Calculated properties

At the harmonic transition-state theory on RPBE//rev-vdW-DF2 level, BHCl$_{2}$(a) → BCl$_{2}$(a) + H(a) on the Mo(110) facet shows a base-10 logarithm of the forward reaction rate constant in s⁻¹ at 200 °C of 9.1, a base-10 logarithm of the forward reaction rate constant in s⁻¹ at 300 °C of 9.9, a base-10 logarithm of the forward reaction rate constant in s⁻¹ at 400 °C of 10.5, a log10 of the reverse rate constant in s⁻¹ at 300 °C, per site at unit coverages of 10.2 and a reactive sticking coefficient at 300 °C (log10) of 0.0.
At the ωB97M-V//r²SCAN+rVV10 level, the reaction La* + 3 F* + 2 Si(CH3)3(OCH3)(g) → La vacancy + LaF(OCH3)2(g) + 2 SiF(CH3)3(g) at a top La atom (originally bonded to 9 F) on LaF3(0001) (1.33 nm² cell) (remark: r2SCAN+rVV10 missed its lab check on which materials etch) shows an overall reaction energy per removed atom of 6.76 eV.
According to HISS, an O vacancy in the near-interface region of crystalline monoclinic HfO$_{2}$(001) on amorphous SiO$_{2}$ (3.4 Å into the monoclinic HfO2 from interface 1, at a site bonded to 3 Hf, Fermi level at the VBM of monoclinic HfO2, against O2 molecules) (remark: one site in one model; not checked against measurements) has a defect formation energy in charge state 0 of 6.85 eV, a defect formation energy in charge state -1 of 13.02 eV and a defect formation energy in charge state -2 of 18.95 eV.
At the ωB97M-V/C-PCM//B3LYP-D4 level, the aqueous oxidation of the Si-Si bond of Si(SiH3)(PH2)(OH)-SiH3 (a cluster model of silicon with phosphorus) by H2O2 (3 more waters included explicitly, 1 mol dm⁻³ etchant, oxidation proceeds stepwise) (remark: this method missed its lab check; the change with temperature is unreliable) shows a log10 of the Eyring rate constant per bond (s⁻¹) at 80 °C and 1 M etchant of -6.1.
According to HSE06, an N atom (bonded to 1 Si at 1.71 Å and 3 Al at 1.85 to 1.98 Å; 0.6 Å into the amorphous Al2O3 from the interface) in a stack of non-crystalline Al$_{2}$O$_{3}$ layer over a non-crystalline Si$_{3}$N$_{4}$ underlayer (remark: one small model of the interface) has a ground-state IAO charge of N of -1.14 e.
At the PBE0-D3(BJ)//ωB97X-D3(BJ) level, the gas-phase dissociative electron attachment e⁻ + ScOF → ScF⁻ + O (remark: not checked against measurements) shows a thermochemical threshold at 0 K of 5.74 eV.
According to PBEsol, zinc-blende-type GaN alloyed with Sc at a cation fraction of 8.33% (0 GPa, Ga$_{44}$Sc$_{4}$N$_{48}$ quasirandom supercell, single configuration) has an a lattice parameter of 4.527 Å.
According to LDA, wurtzite-type Al$_{0.67}$Sc$_{0.33}$N with boron substituted on 16.7% of the cation sites ((0001) film, ε$_{xx}$ = ε$_{yy}$ = -2%, single SQS cell (Al$_{24}$Sc$_{16}$B$_{8}$N$_{48}$), lowest unconstrained switching pathway found, 48 f.u. switched) (remark: not checked against measurements) has a transition-state energy for polarization switching, relative to the initial polar state of 53.2 meV per formula unit.